Computed values

Within DFT-r2SCAN, SrTiNiP₂ (strontium titanium nickel phosphide) (space group #119) is found to have a ΔH_f of -1.13 eV/atom.
Within r2SCAN+rVV10, Y₄OsCl₄ (yttrium osmium chloride) (space group #15) is found to have an electron effective mass m* of 3.00 m_e.